DFT results

| Formula | Symmetry | Case | Method | Remark | Result | measured |
|---|---|---|---|---|---|---|
| substitutional nitrogen impurity (N_O) in amorphous In-Ga-Zn-O of composition In:Ga:Zn = 2:1:3 | - | at an O site originally bonded to Ga at 1.89 Å, In at 2.09 Å, In at 2.19 Å | r²SCAN | a learned potential made the glass; not checked against measurements, and a related check on crystals missed; one site in one model; may include the glass's own relaxation | transition level ε(+1/-1) measured from the VBM 0.84 eV | - |
| cubic BN | - | N on the B site, in its lowest form at each charge | DD-r²SCAN | not checked against measurements | transition level ε(+2/+1) measured from the VBM 1.82 eV; dε(+2/+1)/dP, referenced to the VBM 9 meV/GPa; d[EC − ε(+2/+1)]/dP -5 meV/GPa | - |
| monoclinic GaAl7N8 | Cm | As substituting for N, an ordered alloy, on the 2a site with 3 Al + 1 Ga neighbours at a mean 1.91 Å | DD-RSH-CAM | - | transition level ε(+1/0) measured from the VBM 1.71 eV; transition level ε(+1/0) measured down from the CBM 4.27 eV | - |
| rhombohedral BaTiO3 | R3m | Cr interstitial | r²SCAN with HSE06 band edges | a lower state may be missing; less sure for a partly filled d or f shell; the host's gap is unsure | transition level ε(+3/+2) measured from the VBM 1.69 eV; transition level ε(+3/+2) measured down from the CBM 2.27 eV | - |
| A-La2O3 | - | Fe substituting for La, in its lowest form at each charge | DD-r²SCAN | not checked against measurements | transition level ε(+1/0) measured from the VBM 1.22 eV; dε(+1/0)/dP, referenced to the VBM -6 meV/GPa; d[EC − ε(+1/0)]/dP 9 meV/GPa | - |
| single Ni atom adsorbed on suspended single-layer black phosphorus | - | - | dielectric-dependent range-separated hybrid r²SCAN | the same atoms are lower as another defect; such values missed their lab check | transition level ε(0/-1) measured from the VBM 2.34 eV; transition level ε(0/-1) measured down from the CBM -0.19 eV; ε(0/-1) vs. vacuum -3.42 eV | - |
| an adatom of S on free-standing monolayer 1T-ZrS2 | - | - | HSE | such values missed their lab check | transition level ε(+2/0) measured from the VBM 0.32 eV; transition level ε(+2/0) measured down from the CBM 1.74 eV; ε(+2/0) vs. vacuum -6.79 eV; transition level ε(0/-2) measured from the VBM 1.95 eV; transition level ε(0/-2) measured down from the CBM 0.11 eV; ε(0/-2) vs. vacuum -5.16 eV | - |
| in-layer Ti interstitial in free-standing InSe monolayer | - | - | dielectric-dependent range-separated hybrid r²SCAN | the same atoms are lower as another defect; such values missed their lab check | transition level ε(+1/0) measured from the VBM 1.75 eV; transition level ε(+1/0) measured down from the CBM 1.43 eV; ε(+1/0) vs. vacuum -5.20 eV; transition level ε(0/-1) measured from the VBM 2.50 eV; transition level ε(0/-1) measured down from the CBM 0.68 eV; ε(0/-1) vs. vacuum -4.45 eV | - |
| beta-Si3N4 | P63/m | defect pair of C substituting for Si and a missing N atom, in its lowest form at each charge | r²SCAN | not checked against measurements | transition level ε(+1/0) measured from the VBM 2.45 eV; dε(+1/0)/dP, referenced to the VBM 1 meV/GPa; d[EC − ε(+1/0)]/dP 13 meV/GPa | - |
| monoclinic ScAl7N8 | Cm | Ru substituting for Sc, an ordered alloy | HSE | less sure for a partly filled d or f shell; the host's gap may be too narrow | transition level ε(-1/-2) measured from the VBM 4.32 eV; transition level ε(-1/-2) measured down from the CBM 1.05 eV | - |
| orthorhombic Ta3N5 | Cmcm | Mg interstitial | HSE06 + a hydrogenic model with r²SCAN's band mass | a lower state may be missing; this method missed its lab check | transition level ε(+2/+1) measured from the VBM 2.26 eV; transition level ε(+2/+1) measured down from the CBM 0.01 eV; transition level ε(+1/0) measured from the VBM 2.27 eV; transition level ε(+1/0) measured down from the CBM 0.00 eV | - |
| diamond cubic Si | Fd-3m | substitutional Be, in its lowest form at each charge | HSE | the spin is unsure | transition level ε(0/-1) measured from the VBM 0.09 eV; dε(0/-1)/dP, referenced to the VBM -4 meV/GPa; d[EC − ε(0/-1)]/dP -13 meV/GPa | Si (Fd-3m): defect level above the valence band 0.42 eV (for Be, acceptor) |
| Te-I | - | Ta interstitial | HSE | an unsure finite-size correction; a lower state may be missing; spin-orbit coupling matters here, and is left out; less sure for a partly filled d or f shell; this method missed its lab check | transition level ε(+2/0) measured from the VBM 0.45 eV; transition level ε(+2/0) measured down from the CBM 0.27 eV; transition level ε(0/-1) measured from the VBM 0.51 eV; transition level ε(0/-1) measured down from the CBM 0.21 eV | - |
| bixbyite Y2O3 | - | W substituting for Y, on the 8a site with 6 O neighbours at a mean 2.28 Å | G₀W₀@r²SCAN + r²SCAN relaxation energies | spin-orbit coupling matters here, and is left out; less sure for a partly filled d or f shell; the host's gap may be too narrow; not converged with the cell's size; not checked against measurements | transition level ε(+3/+2) measured from the VBM 2.93 eV | - |
| cubic C | Fd-3m | defect pair of substitutional N and a native C interstitial, in its lowest form at each charge | DD-r²SCAN | - | transition level ε(+1/0) measured from the VBM 0.70 eV; dε(+1/0)/dP, referenced to the VBM 0 meV/GPa; d[EC − ε(+1/0)]/dP 5 meV/GPa | - |
| α-Al2O3 | R-3c | interstitial C | DD-RSH-CAM | a lower state may be missing; the host's gap may be too wide; this method missed its lab check | transition level ε(-1/-2) measured from the VBM 6.77 eV; transition level ε(-1/-2) measured down from the CBM 3.21 eV | - |